First-principles data

formula, system, theory, remark, result
"bare NiSi(010), in the setting Pnma, whose b is the shortest axis", "C atom (in C10H10Ru; bonded to H, 2 C and Ru; one of 8 alike) of reacted RuCp2 (rearranged), coverage 0.89 per nm²", r2SCAN on r2SCAN+rVV10 geometries, "the thin slab distorts; the surface is metastable, as it has a lower form; other products may be lower", "ground-state Bader charge of C -0.18 e; C Bader charge (core-hole state, incl. hole charge) -1.24 e; change in adsorbate Bader electron population from the ground state to the core-hole state (overestimates electron transfer) 0.73; spread of the C 1s initial-state shifts across like atoms (highest minus lowest) 0.39 eV"
clean Mo(110), "C atom (in C4H4S; bonded to H and 2 C, and to Mo of the surface; C-C 1.43 Å, C-surface Mo 2.59 Å) of reacted thiophene (rearranged), adsorbed at an areal density of 0.89/nm²", r2SCAN on r2SCAN+rVV10 geometries, other products may be lower, "ground-state Bader charge of C -0.17 e; C Bader charge (core-hole state, incl. hole charge) -1.25 e; change in adsorbate Bader electron population from the ground state to the core-hole state (overestimates electron transfer) 0.83"
(101)-oriented α-cristobalite SiO2 with a single-silanol surface concentration of 4.9 × 10¹⁴ cm⁻², "C atom (in C7H15N2, which has no bond to the surface; bonded to H and 2 C) of reacted N,N'-dimethyl-2,4-pentanediimine (enamine) (turned into C7H15N2 (with H from the slab, with no bond to the surface)), adsorbed at an areal density of 0.61/nm²", r2SCAN on r2SCAN+rVV10 geometries, other products may be lower, "ground-state Bader charge of C 0.10 e; C Bader charge (core-hole state, incl. hole charge) -1.27 e; change in adsorbate Bader electron population from the ground state to the core-hole state (overestimates electron transfer) 0.07"
gaseous benzotriazole, "C atom (bonded to H and 2 C; C-C 1.38 to 1.40 Å), single molecule in vacuum", r2SCAN on r2SCAN+rVV10 geometries, -, "ground-state Bader charge of C 0.10 e; C Bader charge (core-hole state, incl. hole charge) -1.25 e"